Calculated properties

When Ba2CaUO6 (P21/c) is calculated with Boltzmann equation in r2SCAN, the off-diagonal share of the lattice thermal conductivity at 300 K from r2SCAN Boltzmann transport is 24.27 %, the r2SCAN anisotropy ratio (max/min) of the lattice thermal conductivity κ<sub>L</sub> at 300 K is 1.16, the κ<sub>lat</sub> along the lowest-conductivity axis (T = 300 K, r²SCAN) is 1.39 W/(m·K), the mean phonon Γ/ω (r2SCAN, 300 K) is 4.4 % and the orientation-averaged phonon thermal conductivity at 300 K from r²SCAN Boltzmann transport calculations is 1.51 W/(m·K). When SrZrN<sub>2</sub> (R-3m) is calculated with Boltzmann equation in r2SCAN, the off-diagonal share of the lattice thermal conductivity at 300 K from r2SCAN Boltzmann transport is 8.52 %, the r2SCAN Boltzmann-transport lattice thermal conductivity anisotropy (highest/lowest direction) at 300 K is 1.33, the lattice contribution to the thermal conductivity along the least conducting axis at 300 K, calculated by solving the BTE with the r²SCAN functional is 3.72 W/(m·K), the mean phonon Γ/ω (r2SCAN, 300 K) is 6.5 % and the r²SCAN-calculated mean κ<sub>ph</sub> at 300 K is 4.54 W/(m·K). We ran Boltzmann equation in r2SCAN on Mg<sub>4</sub>ZnSe<sub>5</sub> (R3m) and found that its off-diagonal share of the lattice thermal conductivity at 300 K from r2SCAN Boltzmann transport is 0.93 %, its r2SCAN Boltzmann-transport lattice thermal conductivity anisotropy (highest/lowest direction) at 300 K is 1.41, its lattice contribution to the thermal conductivity along the least conducting axis at 300 K, calculated by solving the BTE with the r²SCAN functional is 10.90 W/(m·K) and its mean relative phonon linewidth at 300 K (BTE, r2SCAN) is 0.80 %. We ran Boltzmann equation in r2SCAN+rVV10 on monoclinic arsenic selenide (P2<sub>1</sub>/c) and found that its off-diagonal share of the lattice thermal conductivity at 300 K from r2SCAN Boltzmann transport is 4.42 %, its ratio of the largest to the smallest principal lattice thermal conductivity at 300 K in r2SCAN with van der Waals interactions is 4.79, its lattice contribution to the thermal conductivity along the least conducting axis at 300 K, calculated by solving the BTE with the r²SCAN functional is 0.69 W/(m·K), its mean relative phonon linewidth at 300 K (dispersion-corrected r2SCAN) is 1.2 % and its orientation-averaged phonon thermal conductivity at 300 K from r²SCAN Boltzmann transport calculations is 1.90 W/(m·K). Experiment gives As2Se3 (phase not stated) a thermal conductivity of 1.4 W/(m K) (polycrystal, 300 K, approximate value). When MgZr2O5 (Cmcm) is calculated with Boltzmann equation in r2SCAN, the off-diagonal share of the lattice thermal conductivity at 300 K from r2SCAN Boltzmann transport is 4.75 %, the r2SCAN Boltzmann-transport lattice thermal conductivity anisotropy (highest/lowest direction) at 300 K is 1.26, the lattice contribution to the thermal conductivity along the least conducting axis at 300 K, calculated by solving the BTE with the r²SCAN functional is 8.14 W/(m·K), the mean relative phonon linewidth at 300 K (BTE, r2SCAN) is 2.59 %, the orientation-averaged phonon thermal conductivity at 300 K from r²SCAN Boltzmann transport calculations is 9.47 W/(m·K) and the mean phonon thermal conductivity κ<sub>ph</sub> at 300 K and 20 nm grain size calculated with the r2SCAN functional is 3.25 W/(m·K). When MgZn<sub>2</sub>(AsO<sub>4</sub>)<sub>2</sub> (P2<sub>1</sub>/c) is calculated with Boltzmann equation in r2SCAN, the off-diagonal share of the lattice thermal conductivity at 300 K from r2SCAN Boltzmann transport is 18.51 %, the r2SCAN Boltzmann-transport lattice thermal conductivity anisotropy (highest/lowest direction) at 300 K is 1.53, the lattice contribution to the thermal conductivity along the least conducting axis at 300 K, calculated by solving the BTE with the r²SCAN functional is 1.75 W/(m·K), the mean relative phonon linewidth at 300 K (BTE, r2SCAN) is 3.34 % and the r²SCAN-calculated mean κ<sub>ph</sub> at 300 K is 2.14 W/(m·K). When ZnAlSbTe (R3m) is calculated with Boltzmann equation in r2SCAN+rVV10, the off-diagonal share of the lattice thermal conductivity at 300 K from r2SCAN Boltzmann transport is 0.31 %, the r2SCAN Boltzmann-transport lattice thermal conductivity anisotropy (highest/lowest direction) at 300 K is 1.12, the lattice contribution to the thermal conductivity along the least conducting axis at 300 K, calculated by solving the BTE with the r²SCAN functional is 15.06 W/(m·K), the mean relative phonon linewidth at 300 K (BTE, r2SCAN) is 0.65 % and the orientation-averaged phonon thermal conductivity at 300 K from r²SCAN Boltzmann transport calculations is 16.25 W/(m·K). We ran Boltzmann equation in r2SCAN on indium niobate (InNbO<sub>4</sub>) (P2/c) and found that its off-diagonal share of the lattice thermal conductivity at 300 K from r2SCAN Boltzmann transport is 3.95 %, its r2SCAN Boltzmann-transport lattice thermal conductivity anisotropy (highest/lowest direction) at 300 K is 1.81, its κ<sub>lat</sub> along the lowest-conductivity axis (T = 300 K, r²SCAN) is 6.83 W/(m·K), its mean relative phonon linewidth at 300 K (BTE, r2SCAN) is 1.73 % and its orientation-averaged phonon thermal conductivity at 300 K from r²SCAN Boltzmann transport calculations is 9.77 W/(m·K). When Na3CuTe2 (Pnma) is calculated with Boltzmann equation in r2SCAN+rVV10, the off-diagonal share of the lattice thermal conductivity at 300 K from r2SCAN Boltzmann transport is 16.00 %, the r2SCAN Boltzmann-transport lattice thermal conductivity anisotropy (highest/lowest direction) at 300 K is 2.42, the lattice contribution to the thermal conductivity along the least conducting axis at 300 K, calculated by solving the BTE with the r²SCAN functional is 0.56 W/(m·K), the mean relative phonon linewidth at 300 K (BTE, r2SCAN) is 4.40 % and the orientation-averaged phonon thermal conductivity at 300 K from r²SCAN Boltzmann transport calculations is 0.90 W/(m·K). We ran Boltzmann equation in r2SCAN+rVV10 on Rb<sub>2</sub>ZrTe<sub>3</sub> (P2<sub>1</sub>/c) and found that its off-diagonal share of the lattice thermal conductivity at 300 K from r2SCAN Boltzmann transport is 34.96 %, its r2SCAN Boltzmann-transport lattice thermal conductivity anisotropy (highest/lowest direction) at 300 K is 2.52, its lattice contribution to the thermal conductivity along the least conducting axis at 300 K, calculated by solving the BTE with the r²SCAN functional is 0.24 W/(m·K), its mean relative phonon linewidth at 300 K (BTE, r2SCAN) is 6.27 %, its orientation-averaged phonon thermal conductivity at 300 K from r²SCAN Boltzmann transport calculations is 0.38 W/(m·K) and its orientationally averaged lattice contribution to the thermal conductivity for a crystallite size of 20 nm at 300 K (vdW-corrected r2SCAN) is 0.322 W/(m·K). When lithium samarium molybdate (LiSmMo<sub>2</sub>O<sub>8</sub>) (P2/c) is calculated with Boltzmann equation in r2SCAN, the off-diagonal share of the lattice thermal conductivity at 300 K from r2SCAN Boltzmann transport is 42.90 %, the r2SCAN Boltzmann-transport lattice thermal conductivity anisotropy (highest/lowest direction) at 300 K is 1.64, the κ<sub>lat</sub> along the lowest-conductivity axis (T = 300 K, r²SCAN) is 0.90 W/(m·K), the mean relative phonon linewidth at 300 K (BTE, r2SCAN) is 6.28 % and the orientation-averaged phonon thermal conductivity at 300 K from r²SCAN Boltzmann transport calculations is 1.18 W/(m·K). We ran Boltzmann equation in r2SCAN on Li<sub>2</sub>MgSnS<sub>4</sub> (I-4) and found that its off-diagonal share of the lattice thermal conductivity at 300 K from r2SCAN Boltzmann transport is 1.18 %, its r2SCAN Boltzmann-transport lattice thermal conductivity anisotropy (highest/lowest direction) at 300 K is 1.23, its lattice contribution to the thermal conductivity along the least conducting axis at 300 K, calculated by solving the BTE with the r²SCAN functional is 8.92 W/(m·K), its mean relative phonon linewidth at 300 K (BTE, r2SCAN) is 1.12 % and its r²SCAN-calculated mean κ<sub>ph</sub> at 300 K is 9.6 W/(m·K). When InGaN<sub>2</sub> (I-42d) is calculated with Boltzmann equation in r2SCAN, the off-diagonal share of the lattice thermal conductivity at 300 K from r2SCAN Boltzmann transport is 0.47 %, the r2SCAN Boltzmann-transport lattice thermal conductivity anisotropy (highest/lowest direction) at 300 K is 1.06, the lattice contribution to the thermal conductivity along the least conducting axis at 300 K, calculated by solving the BTE with the r²SCAN functional is 60.64 W/(m·K), the mean relative phonon linewidth at 300 K (BTE, r2SCAN) is 0.26 % and the r²SCAN-calculated mean κ<sub>ph</sub> at 300 K is 63.0 W/(m·K). We ran Boltzmann equation in r2SCAN on Bi<sub>2</sub>TiO<sub>5</sub> (Cmc2<sub>1</sub>) and found that its off-diagonal share of the lattice thermal conductivity at 300 K from r2SCAN Boltzmann transport is 35.28 %, its r2SCAN Boltzmann-transport lattice thermal conductivity anisotropy (highest/lowest direction) at 300 K is 1.40, its κ<sub>lat</sub> along the lowest-conductivity axis (T = 300 K, r²SCAN) is 1.12 W/(m·K), its mean relative phonon linewidth at 300 K (BTE, r2SCAN) is 6.02 % and its orientation-averaged phonon thermal conductivity at 300 K from r²SCAN Boltzmann transport calculations is 1.34 W/(m·K). When Ga<sub>2</sub>GeTe (I-42d) is calculated with Boltzmann equation in r2SCAN, the off-diagonal share of the lattice thermal conductivity at 300 K from r2SCAN Boltzmann transport is 1.53 %, the r2SCAN Boltzmann-transport lattice thermal conductivity anisotropy (highest/lowest direction) at 300 K is 1.10, the lattice contribution to the thermal conductivity along the least conducting axis at 300 K, calculated by solving the BTE with the r²SCAN functional is 9.20 W/(m·K), the mean relative phonon linewidth at 300 K (BTE, r2SCAN) is 0.93 % and the r²SCAN-calculated mean κ<sub>ph</sub> at 300 K is 9.81 W/(m·K). We ran Boltzmann equation in r2SCAN on CaMn<sub>2</sub>As<sub>2</sub> (P-3m1) and found that its off-diagonal share of the lattice thermal conductivity at 300 K from r2SCAN Boltzmann transport is 1.15 % and its mean relative phonon linewidth at 300 K (BTE, r2SCAN) is 0.84 %.